| Crystal | Symmetry | Functional | Mixing energy relative to BeO and BeSe in the P63mc structure [meV/atom] |
|---|---|---|---|
| Be8Se7O | P3m1 | vdW-DF3-opt2 | 129.8 |